With r2SCAN on HSE06 geometries, we obtain for a N–O defect pair (N_Si–O_i) in silicon (charge 0, spin 1/2, about C1 symmetry, nucleus: Si with 4 Si at 2.35 to 2.36 Å, 3.73 Å from the atom with the most spin) a net spin on the atom (in its Voronoi cell) of 0.034 electrons.